Calculated properties

## the gas-phase dissociative ionization e⁻ + Ti(NMe2)2(OH)2 → Ti(NMe2)(OH)2 + NMe2⁺ + 2 e⁻
r²SCAN-D4//ωB97X-D3(BJ) results
remark: not checked against measurements; a ground state's spin is unsure; the ion is taken intact, though it has a lower isomer
thermodynamic threshold (T = 0 K): 11.70 eV

## polar dissociation of an isolated FeI2(CO)4 molecule to FeI2(CO)3⁻ and CO⁺ by electron impact
r²SCAN-D4//ωB97X-D3(BJ) results
remark: not checked against measurements
thermodynamic threshold (T = 0 K): 11.65 eV

## gas-phase ion-pair formation e⁻ + SiF2(NHtBu) → SiF(NHtBu)⁺ + F⁻ + e⁻
ωB97M-V//ωB97X-D3(BJ) results
remark: not checked against measurements
thermodynamic threshold (T = 0 K): 9.77 eV

## gas-phase ion-pair formation e⁻ + SnF4(py) → SnF3(py)⁺ + F⁻ + e⁻, py: pyridine
PBE0-D3(BJ)//ωB97X-D3(BJ) results
remark: not checked against measurements
thermodynamic threshold (T = 0 K): 8.43 eV

## gas-phase dissociative ionization e⁻ + Rh(hfac)(cod) → Rh(hfac)⁺ + cod + 2 e⁻, cod: 1,5-cyclooctadiene, hfac: hexafluoroacetylacetonato
PBE0-D3(BJ)//ωB97X-D3(BJ) results
remark: not checked against measurements
thermodynamic threshold (T = 0 K): 11.84 eV

## electron-impact dissociative attachment of TaCl5(PH3) gas forming TaCl4(PH3) and Cl⁻
r²SCAN-D4//ωB97X-D3(BJ) results
remark: not checked against measurements
thermodynamic threshold (T = 0 K): 0.22 eV

## gas-phase dissociative ionization e⁻ + SnMeI2 → SnMeI + I⁺ + 2 e⁻
r²SCAN-D4//ωB97X-D3(BJ) results
remark: not checked against measurements
thermodynamic threshold (T = 0 K): 11.99 eV

## gas-phase dissociative electron attachment e⁻ + SiH(OMe) → SiH + OCH3⁻
CCSD(T)//ωB97X-D3(BJ) results
remark: not checked against measurements
thermodynamic threshold (T = 0 K): 3.14 eV

## gas-phase dissociative electron attachment e⁻ + Ru(Me-amd)2 → Ru(Me-amd) + Me-amd⁻, Me-amd: N,N'-dimethylacetamidinato
PBE0-D3(BJ)//ωB97X-D3(BJ) results
remark: not checked against measurements; a ground state's spin is unsure
thermodynamic threshold (T = 0 K): 2.87 eV

## gas-phase dissociative ionization e⁻ + AlBr3(OMe2) → AlBr2(OMe2)⁺ + Br + 2 e⁻
PBE0-D3(BJ)//ωB97X-D3(BJ) results
remark: not checked against measurements
thermodynamic threshold (T = 0 K): 10.37 eV

## the gas-phase dissociative ionization e⁻ + TiOF → TiF + O⁺ + 2 e⁻
r²SCAN-D4//ωB97X-D3(BJ) results
remark: not checked against measurements; an electronic state is unsure
thermodynamic threshold (T = 0 K): 20.61 eV

## polar dissociation of an isolated SiFClBrI molecule to SiFBrI⁺ and Cl⁻ by electron impact
ωB97M-V//ωB97X-D3(BJ) results
remark: not checked against measurements
thermodynamic threshold (T = 0 K): 8.75 eV

## CCl2⁻ + CHCl channel of dissociative attachment to C2HCl3 in the gas phase, parent molecule: trichloroethylene
B2GP-PLYP-D3(BJ)//ωB97X-D3(BJ) results
remark: not checked against measurements; a ground state's spin is unsure
thermodynamic threshold (T = 0 K): 4.28 eV

## reaction Si2H5Cl(g) + e⁻ → SiH3SiHCl⁺(g) + H(g) + 2e⁻, parent molecule: chlorodisilane
PBE0-D3(BJ)//ωB97X-D3(BJ) results
remark: not checked against measurements
thermodynamic threshold (T = 0 K): 11.03 eV

## polar dissociation of an isolated YF3 molecule to YF2⁺ and F⁻ by electron impact
CCSD(T)//ωB97X-D3(BJ) results
remark: not checked against measurements
thermodynamic threshold (T = 0 K): 9.86 eV

## polar dissociation of an isolated Ir(O)H2 molecule to IrH2⁺ and O⁻ by electron impact
B2GP-PLYP-D3(BJ)//ωB97X-D3(BJ) results
remark: not checked against measurements
thermodynamic threshold (T = 0 K): 12.12 eV